Computed values

DFT-PBE predicts that Ge₃SSe₂ (space group P-3m1) has a formation energy per atom of -0.22 eV atom⁻¹.